Computed values

In2GaAs2Sb(100) slab in I-4m2, 6.4 Å thick layer by PBEsol -> electron affinity 4.5 eV
Zr2InN in P63/mmc, W substituting for Zr, doped with 6.25% tungsten by PBEsol -> density of states within about 0.4 eV of the Fermi level 0.419 states/eV per atom
KAuTe2(100) slab in P4/mbm, 16.1 Å thick layer by WC (remark: doubtful: it includes the strain energy of another functional's geometry) -> surface energy 0.1 J/m2
Ca4Pt3 in R-3m, (10-11) surface, 8.3 Å film by r2SCAN+SOC -> work function 2.4 eV